First-principles data

According to PBE0-D3(BJ) on r2SCAN+rVV10 geometries, one NO molecule in hydrogenated amorphous silicon carbide (a-SiC:H, 42 at.% H, Si40C44H60 cell) (site of lowest insertion energy in one supercell, nearest atom of the unperturbed glass 2.39 Å from its center, tightest contact O–H 2.42 Å) (remark: not checked against measurements; the glass is a bond-switching model; the search can miss sites where the gas takes an electron or reacts) has a solution energy (relative to the free gas, negative if bound) of -0.10 eV.

At the r2SCAN-D4/SMD//B3LYP-D4 level, the breaking of the Si-O bond in a cluster model of SiO2, Si(OSiH3)3-OH, on reaction with HCl in the aqueous phase (1 M pre-complexed etchant, +3 explicit H2O, direct reaction, no adduct formed) (remark: this method missed its lab check) shows a Gibbs free energy of activation ΔG‡ at 25 °C for the greatest climb from the reactants or any previously reached minimum of 88.9 kJ mol⁻¹ and a log10(k_Eyring/s⁻¹) per bond at 25 °C with 1 mol/L pre-associated etchant of -2.8.

According to PBEsol on HSE06 geometries, F on the C site in 4H-silicon carbide (4H polytype, charge +2, spin 1/2, on the quasi-cubic site of C, about Cs symmetry, nucleus: Si with 3 C at 1.82 to 1.85 Å and 1 F at 1.87 Å, 3.52 Å from the atom with the most spin) (remark: this charge is never the stable one) has a site spin magnetisation (Voronoi-cell integration) of 0.043 electrons.

According to DFT-PBEsol, Zn on the Zr site in baddeleyite (zirconium oxide) (q = -2) has an interatomic distance r(Zn–O) to the 4th closest O atom of 2.20 Å, a Zn–O stretching force constant for the 4th nearest O atom of 0.3 eV/Å², an interatomic distance r(Zn–O) to the 5th closest O atom of 2.32 Å, a Zn–O stretching force constant for the 5th nearest O atom of -1.2 eV/Å², an interatomic distance r(Zn–O) to the 6th closest O atom of 2.35 Å and a Zn–O stretching force constant for the 6th nearest O atom of -1.2 eV/Å².

According to ωB97M-V/SMD//B3LYP-D4 with 12 explicit outer waters, the aqueous equilibrium [WO4]²⁻ + C2H4O2 + H2O ⇌ [WO2(C2H3O2)(OH)3]²⁻ (ligand, in any protonation state: acetate) (remark: not checked against measurements, and ωB97M-V/SMD's mean absolute error on binding constants is 1.8 log units) has a log K at 25 °C of -1.4 and a ΔrG° at 25 °C of 7.9 kJ mol⁻¹.

According to LAK on r2SCAN geometries, an O atom (bonded to 4 Zn at 1.90 to 2.01 Å) in non-crystalline Ga-Zn oxide of metal composition Ga:Zn = 1:1 (defect-free quenched configuration #1) (remark: such values missed their lab check; a learned potential made the glass) has a C_Q (e²qQ/h) of ¹⁷O of -1.40 MHz.

According to DFT-r2SCAN, dissolved Ge in Ti2N (P42/mnm) (rich limits set by the pure elements or spontaneous vacancies, ignoring other compounds) (remark: not checked against measurements; a lower, disordered structure isn't counted; this route is in doubt) has a Ti-rich equilibrium activation enthalpy of interstitial diffusion, with its most stable site as the zero of energy of 2.18 eV and a N-rich equilibrium activation enthalpy of interstitial diffusion, with its most stable site as the zero of energy of 2.18 eV.

At the DFT-r2SCAN level, Pca2₁ Hf0.5Zr0.5O2 (uniform switching with polar-spacer interchange, (111) film, ε_biax = 0%, one quasirandom Hf16Zr16O64 cell) (remark: not checked against measurements; another path to the same state is lower) shows an activation barrier for ferroelectric switching of 69.4 meV per formula unit.